crystal; space group; theory; DOS within ~0.4 eV of EF [states/eV per atom]
CuS; #216; HSE06 hybrid DFT; 0.590
Hf3IrAu2Al3; #157; DFT (PBEsol); 0.528
Mg2Pt5Au; #55; r2SCAN-L; 0.747
PdSe2; Pa-3; optB88-vdW; 0.611